When scandium at the (110) twist boundary (Σ3) of bcc molybdenum (boundary loaded with 1.19 solute atoms per nm²) is calculated with r2SCAN (remark: this method missed its lab check; the solute's site lies off the boundary plane), the segregation energy at the most favorable segregation site, referenced to the lowest-energy bulk Mo site (negative means segregation is favorable) is 0.12 eV.